Calculated properties

Crystal  System  Theory  Remark  b(⁹¹Zr) (axial hf coupling, A∥ = a + 2b) [MHz]
m-ZrO₂  La_Zr–V_O pair, charge 0, spin 1/2, on the O site with 3 Zr at a mean 2.09 Å, about C1 symmetry, nucleus: Zr with 6 O at 2.07 to 2.17 Å, 3.6 Å from the atom with the most spin  DD-PBE0 on HSE06 geometries  hardly checked against measurements for such a metal; the orbital term is left out, and may be large; the isotropic part lacks core polarization  -13.0